- MgCd₂Sn (P4/mmm): DFT-PBEsol density of states within about 0.2 eV of the Fermi level 0.403 states/eV per atom, shear modulus (Hill average) 12.77 GPa, Young's modulus (Hill average) 35.52 GPa, elastic constant C11 80.54 GPa, elastic constant C12 40.04 GPa, elastic constant C13 42.17 GPa
- Mg₃NSb (Pm3̄m), (001) in-plane biaxial strain of +1.6%: LAK volume 16.8 Å³/atom